DFT results

[ωB97X-D3(BJ)] gaseous Te(tBu)⁺, triplet, cation of: (tert-butyl)tellurium: stockholder (Hirshfeld) charge on Te = 0.70 e, total Hirshfeld charge of the C(CH₃)₃ moiety = 0.29 e, Hirshfeld atomic spin population of tellurium = 1.87, Hirshfeld spin population on the tert-butyl ligand = 0.13
[r²SCAN+rVV10] H-precovered 4H-SiC(0001) surface with bilayer steps, bare only where the reaction needs open sites, reaction SiH3CH3(g) → SiH2CH3* + H* (dissociative adsorption; SiH2CH3 goes to the C atom and H to the Si atom) at an atom of a step's edge and a top atom bonded to it (bare C and bare Si), 2.62 nm² cell: ZPE correction to the activation barrier, relative to the adsorbed state = 0.00 eV, ZPE(TS) − ZPE(separated reactants) = 0.05 eV, ZPE shift of the initial-state adsorption energy (before reaction) = 0.05 eV, zero-point energy correction to the reaction energy from the separated reactants to the product = 0.12 eV
[PBEsol on r²SCAN geometries] amorphous Cu50Ta50 with one added Na atom, relaxed from the largest voids, mean over sites (remark: not checked against measurements; a learned potential made the glass; some hops end in hardly any well): saddle-point solution energy of the lowest-barrier hop vs. bulk Na = 3.67 eV
[ωB97M-V//ωB97X-D3(BJ)] unimolecular decomposition IrO2Br⁻ → O + IrOBr⁻ in vacuum (remark: not checked against measurements; unsure, as CCSD(T) disagrees; a ground state's spin is unsure): ΔE_diss(0 K) = 4.72 eV
[CCSD(T)//ωB97X-D3(BJ)] gas-phase ion-pair dissociation e⁻ + TiHCl3 → TiHCl2⁺ + Cl⁻ + e⁻ (remark: not checked against measurements; some of this molecule's thresholds have a large triples correction; a ground state's spin is unsure): Eth (thermochemical, 0 K) = 9.35 eV
[HSE06 hybrid DFT] monoclinic (P21/c) HfO2 with Ti on 25% of the cation sites, stress-free, one quasi-random Hf24Ti8O64 cell: direction-averaged clamped-strain static permittivity = 22.4, smallest principal component of the clamped static dielectric tensor = 16.6, intermediate principal low-frequency dielectric constant at constant strain, ionic plus electronic = 21.8, maximum principal static dielectric constant, strain-clamped = 28.8
[RPBE on rescaled PBEsol geometries] ruthenium metal (space group P63/mmc), non-close-packed step running along [1-100] on the (0001) surface, unreconstructed, one layer high, from the vicinal (11-26) surface with terraces 4.0 Å wide, mean of two alternating steps (remark: the same calculation in r2SCAN+rVV10 missed its lab check): formation energy per step-edge period = 1051 meV, formation energy per unit length of step edge = 222.5 meV/Å
[HSE06 (relaxed in HSE06)] nitrogen substituting for oxygen in amorphous gallium zinc oxide with Ga:Zn = 5:1, at an O site originally bonded to Ga at 1.87 Å, Ga at 1.93 Å, Ga at 1.95 Å (remark: a learned potential made the glass; not checked against measurements, and a related check on crystals missed; the RPA puts such levels lower in energy; one site in one model): transition level ε(+/-) measured down from the CBM = 1.43 eV
[LAK] CsCl-type YRh, r2SCAN structure: ballistic conductance per unit area across the (001) plane = 0.481 ×10¹⁵ S/m², ballistic conductance per unit area across the (110) plane = 0.516 ×10¹⁵ S/m², ballistic conductance per unit area across the (111) plane = 0.532 ×10¹⁵ S/m²
[r²SCAN+rVV10] ZrO2 in the tetragonal P42/nmc structure with Er replacing 6.25% of the cations, charge-balanced by vacancies on 1.56% of the O sites, clamped to the polar phase's (001) plane at +2% biaxial strain, in its own lowest orientation, one quasi-random Zr30Er2O63 cell (remark: the tetragonal cell is distorted, and is tetragonal only on average): average QTAIM atomic charge of Er = 2.24 e, average QTAIM atomic charge of Zr = 2.68 e, average QTAIM atomic charge of O = -1.35 e
[r²SCAN + SOC + Boltzmann transport with a constant relaxation time] BaSi2 (space group P6/mmm), r2SCAN structure (remark: the same calculation in r2SCAN missed its lab check on Hall coefficients for a constant mean free path; the lattice has imaginary phonons at 295 K in one or more functionals; so anisotropic that a polycrystal's value can lie far from the mean): ordinary low-field Hall coefficient RH for B ∥ a at 295 K (negative for electrons) = -1.00 ×10⁻¹⁰ m³/C, ordinary weak-field Hall coefficient at 295 K with the field along the c axis (negative for electron-like carriers) = -0.879 ×10⁻¹⁰ m³/C, direction-averaged ordinary low-field Hall coefficient RH at 295 K (negative for electrons) = -0.960 ×10⁻¹⁰ m³/C
[DFT (PBEsol)] zinc-blende-type Al0.75Sc0.25N alloyed with Ti, with cation-site fractions of 12.5% Ti and 4.17% compensating vacancies, stress-free, one quasi-random Al28Sc12Ti6N48 cell (remark: not checked against measurements): a lattice parameter = 4.536 Å
[DFT (PBEsol)] La2Cu2In (space group P4/mbm), r2SCAN structure: mean Fermi velocity vF = 3.76 ×10⁵ m/s
[DFT-LDA] parallel bilayer of Bi2Se3 on InSe sliding from AbbA BcAbC to AbbA CaBcA stacking, sites lettered from the bottom, anions in capitals, strained to a common lattice (remark: not checked against measurements): peak interlayer shear stress (out of AbbA CaBcA stacking) = 430 MPa
[HSE06 ΔSCF on r²SCAN geometries] IGZO (space group P2/m), Nb-on-Ga substitution (Nb_Ga), Ga and Zn ordered in rows, charge +2, atom: Ga with 4 O at 1.85 to 1.90 Å, 3.3 Å from the defect (remark: such values missed their lab check, which had only other elements): Ga 2p core-electron binding energy shift (ΔCEBE) relative to the pristine lattice = 0.92 eV
[binary-encounter-Bethe (BEB) theory on Hartree-Fock orbitals with an ωB97M-V threshold] gaseous Rh(acac)(CO), name: (acetylacetonato)(carbonyl)rhodium (remark: not checked against measurements; Hartree-Fock's electronic state may differ from DFT's): electron-impact TICS at 50 eV = 19.9 Å², electron-impact TICS at 70 eV = 21.7 Å², electron-impact TICS at 100 eV = 21.8 Å², electron-impact TICS at 200 eV = 18.1 Å², electron-impact TICS at 500 eV = 11.1 Å², electron-impact TICS at 1000 eV = 6.83 Å²